Computed values

[r2SCAN+rVV10] Al1 P1 [P-3m1, #164]: magnetic moment = 0.00 μB per atom
[r2SCAN+rVV10] NaB3C2N2 [Pm]: magnetic moment = 0.00 μB per atom
[PBEsol] WRu2Zn [Fm-3m]: magnetic moment = 0.00 μB per atom
[r²SCAN] Cu6 S9 Si2 Ti1 [Imm2, #44]: magnetic moment = 0.00 μB per atom